{"formula": "GaSeI", "sg": "C2/m", "case": "same cell size and shape as AlSeI", "xc": "HSE06+D3", "remark": "without LO-TO splitting", "highest-frequency Γ mode without LO–TO splitting [cm⁻¹]": 291}
{"formula": "HfNi2Si2", "sg": "I4/mmm", "xc": "PET-OMAD-S (machine-learned potential)", "remark": "without LO-TO splitting", "highest-frequency Γ mode without LO–TO splitting [cm⁻¹]": 522}
{"formula": "Li3IrO4", "sg": "Cmmm", "xc": "DFT (PBEsol)", "remark": "not the ground state; without LO-TO splitting", "highest-frequency Γ mode without LO–TO splitting [cm⁻¹]": 690}
{"formula": "CaCd2ZnSe4", "sg": "R3m", "case": "under 4 GPa", "xc": "DFT (LDA)", "remark": "without LO-TO splitting", "highest-frequency Γ mode without LO–TO splitting [cm⁻¹]": 292}